Computed values

Crystal	Space group	System	Method	Remark	Result
Bi2Si3O9	P63/m	-	HSE06@PBE	-	theoretical smallest direct gap 4.826 eV
K2P4S7	C2/c, #15	-	PET-OMAD-S (machine-learned potential)	-	lowest optical phonon at the zone centre (negative if imaginary) 36.67 cm⁻¹
NaLaS2	R-3m, #166	-	PBE+D3(BJ)	-	theoretical smallest direct gap 2.884 eV
WMoS4	-	sheet	HSE06@PBE	-	ionization potential 6.02 eV
InGaPSb	R3m, #160	biaxially strained by +0.75% in the (0001) plane	MACE-MPA-0 (machine-learned potential)	without LO-TO splitting	highest zone-center phonon frequency 316 cm⁻¹
V6FeAu	Pm-3, #200	[110], [001] shear strain component = +3.6%	MACE-MPA-0 (machine-learned potential)	-	energy relative to the unstrained cell 3.102 meV/atom; shear stress 2.073 GPa
LaAgSe2	P212121	-	PET-OMat-S+D3(BJ) (machine-learned potential)	-	bulk modulus 49 GPa
PbFe2SnO6	Fm-3m, #225	-	DFT (LDA)	-	density of states within about 0.2 eV of the Fermi level 0.409 states/eV per atom; spin polarisation near the Fermi level -10.56 %; largest spin moment on one atom 2.437 μB